formula	space group	system	functional	remark	result
monoclinic HfO2	P21/c	Zr on Hf's site next to interstitial Cu, charge +3	r²SCAN	such values missed their lab check	O 1s XPS binding energy shift from the pristine host (initial-state approximation, one atom 4.1 Å away from the defect center) 0.76 eV
polar Pca2₁ HfO2 with cation-site fractions of 12.5% Sc and 6.25% W	-	fully relaxed, one Hf26Sc4W2O64 SQS, uniform shift-across (SA) switching path through Pbcm, O passing through the cation planes	LDA	not checked against measurements	energy barrier to polarisation reversal, ΔEb 162.9 meV per formula unit; energy offset of the reversed-polarization state from the starting state, without dopant migration -1.4 meV per formula unit; Ps = ΔP/2 along the c axis 69.9 μC/cm²
hexagonal La2O3(0001) + 11.6 HCl/nm² (adsorbed on the bare surface)	-	removal of one surface atom as LaCl3(g), 1.20 nm² slab cell	r2SCAN+rVV10	not checked against measurements; a rebuilt layer, which a real surface needn't reach; an upper bound	removal energy at the easiest site found, with any ligands taken from the surface 4.71 eV
MoO2Cl2* dissociation to MoOCl2* + O* on B/Mo(321) with 16.2 B atoms/nm²	-	slab cell with a surface area of 1.11 nm²	rev-vdW-DF2	this method missed its lab check on clean surfaces' barriers; the search may have missed a lower arrangement of the layer	Ea,app (from the gas-phase reactant) -2.31 eV; TS energy shift, covered minus clean surface, gas-referenced 3.58 eV